Compound, Method, Remark, Result
the gas-phase reaction SiH2Br2 → SiBr2 + H2, ωB97M-V//PBE0-D3(BJ) in PySCF, this method missed its lab check on main-group barriers, enthalpy of activation at 298 K for a single step 289.5 kJ mol⁻¹
gas-phase oxidative-addition pathway from Ni(CO)3 + SiH2Cl2 to Ni(SiH2Cl)Cl(CO)3, PBE0-D3(BJ)//ωB97X-D3(BJ), the same calculation in ωB97M-V missed its lab check on activation energies, activation enthalpy ΔH‡ at 298 K for the singlet pathway from isolated reactants 97.9 kJ mol⁻¹